Simulation summary

We ran r2SCAN on the (102) surface of V6TcRh (I4/mmm) and found that its work function is 4.01 eV. We ran HSE06 on Ba4Na3SiO (I4/mcm) and found that its calculated band gap is 0.00 eV. We ran r2SCAN on the Sn3Pt2RhSr3(30-31) surface (P-62m) and found that its surface energy is 0.85 J/m2. We ran r2SCAN on Ba2Sr4NiCoFeMo3O18 (P3) and found that its volume is 12.5 Å³/atom. When the B37N35(100) surface (P1) is calculated with r2SCAN (remark: may be polar), the surface energy is 1.50 J/m2. When hydrogen in an interstitial position in Ni2ScP2 (I4/mmm) is calculated with r2SCAN, the binding energy of one added H atom is -1.35 eV, the volume that one added H atom takes up is 3.9 Å³ and the change of the cell's net moment with one H atom added is 0.00 μB. When Fe4TiScGe2 (P4/mmm) is calculated with r2SCAN, the volume is 14.0 Å³/atom. We ran r2SCAN on Ni6RuZn (I41/amd) and found that its energy of formation is -0.02 eV/atom.